DFT results

rev-vdW-DF2 gives Ti(NH2)(HF)F* → Ti(NH2)F* + HF* on N/Ti-terminated TiN(100) (remark: freeing the products takes more than this barrier; a reactant or product has no intact minimum) a Ti–F distance in the transition state, breaking bond of 3.27 Å, a magnitude of the imaginary vibrational wavenumber at the saddle point, slab kept rigid of 46 1/cm, a q_ads(TS), net Bader charge of -0.14 e and a ZPE correction to the forward barrier of -0.01 eV.